When WC-type TaN is calculated with r2SCAN, the ρ$_{calc}$ is 15.03 g cm⁻³, the E$_{coh}$ per atom is 7.67 eV atom⁻¹ and the DOS at E$_F$ is 0.027 per eV per atom. Experiment gives TaN (hexagonal, P-62m) a cohesive energy of 7.8 eV per atom (atomization enthalpy at 298 K, thermochemical cycle). Experiment gives TaN (phase not stated) a density of 13.7 g/cm³ (bulk). We ran r2SCAN on a (001) slab of NiBi$_2$O$_4$ in P4/ncc (spin-unpolarized) and found that its VBM depth below vacuum is 4.2 eV. We ran r²SCAN+rVV10 on Lu$_2$S$_3$ in Pbcn and found that its enthalpy of formation is -2.3 eV atom⁻¹. We ran r2SCAN on the (100) surface of Ag3NbS4 in P-43m (remark: may be polar) and found that its surface formation energy is 0.5 J/m^2. When Mn2Co5Ir13 in Cm is calculated with r2SCAN, the average volume per atom is 13 Å³ per atom. We ran TASK on Be$_2$GeSiN$_4$ in I-42m and found that its calculated offset of the lowest direct gap above the band gap from the TASK meta-GGA is 0.00 eV. We ran r2SCAN on MgZnSiO4 in Imma and found that its bulk modulus is 201 GPa. When the (10-10) surface of Be4TeO7 in P63mc is calculated with r2SCAN (remark: may be polar), the surface formation energy is 2.0 J/m^2. We ran HSE06 on MgGdLiN$_2$ in P2/m and found that its calculated band gap E$_g$ is 2.2 eV. We ran r2SCAN on Pb5HfSi4O15 in P1 and found that its ρ$_{calc}$ is 6.36 g cm⁻³, its formation energy ΔE$_{cp}$ relative to the most competing phases is 82 meV/atom and its E$_{coh}$ per atom is 5.64 eV atom⁻¹. When a (001) slab of Ir$_2$FeW in Cmcm is calculated with r2SCAN, the surface formation energy is 2.6 J/m^2. When Ag15Sn2P15N32 in I-4 is calculated with HSE06, the net magnetization is 0.0 μB per atom.